LAK ΔSCF on r²SCAN geometries predicts that an In atom (with a share of the trapped electrons; neighbours O at 2.20 and 2.57 Å; nearest metal In at 3.46 Å; 2.91 Å from the defect) at interstitial H (charge -1; as a hydroxyl; nearest metals Zn at 2.4 Å, Zn at 2.4 Å, Ga at 2.6 Å, In at 2.9 Å and In at 3.5 Å) in amorphous InGaZnO4 of low density (5.24 g/cm³) (remark: not checked against measurements; a learned potential made the glass; it may ionize in a larger cell; metals trap two of the electrons, and in HSE06 such forms are almost never as stable as charge +1; without the cell's charged background, about 0.2 eV higher per unit of positive charge) has a core-level In 3d binding-energy shift (relative to its element's mean in the defect-free film) of -0.55 eV.